First-principles data

Within LAK on r²SCAN geometries, an O atom (bonded to 1 In, 1 Ga and 1 Zn; 2.69 Å from the defect) at an O vacancy (charge 0; the missing O was bonded to 2 In and 1 Ga; nearest metals Ga at 1.8 Å, In at 1.8 Å, In at 2.7 Å, Ga at 2.9 Å and Zn at 3.3 Å) in low-density amorphous structure of InGaZnO4 at 5.53 grams per cubic centimetre (remark: such values missed their lab check; a learned potential made the glass) is found to have a NQCC C_Q for ¹⁷O of -2.47 MHz.